Simulation summary

Calculations on the reaction Sc(Me-amd)Cp2* → ScCp2* + Me-amd* on Al/Sc-terminated Al3Sc(111) precovered with 2.0 (Cp) per nm² (2.03 nm² cell, Me-amd: N,N'-dimethylacetamidinate) with rev-vdW-DF2 (remark: the barrier may be too high, as the path starts above the reactants' lowest state; the layer rearranges into a higher form than its reference, and a lower one may exist; DFT didn't follow the whole path) yield a Sc-N distance in the transition state (breaking bond) of 2.64 Å, a magnitude of the transition state's imaginary frequency (rigid slab) of 48 cm-1, a net Bader charge on the adsorbate in the transition state of -0.59 e and a zero-point correction to the forward barrier of 0.01 eV.
With rev-vdW-DF2, we obtain for the reaction Sc(Me-amd)2* → Sc(Me-amd)* + Me-amd* on Sc/Si-terminated ScSi(010) (axes c < a < b) (Me-amd: N,N'-dimethylacetamidinate) (remark: the saddle has no imaginary mode on a rigid slab; the barrier may be too low, as DFT didn't follow the whole path; the saddle is mainly another motion than the bond's breaking) a Sc-N distance in the transition state (breaking bond) of 3.51 Å, a net Bader charge on the adsorbate in the transition state of -1.50 e and a zero-point correction to the forward barrier of -0.03 eV.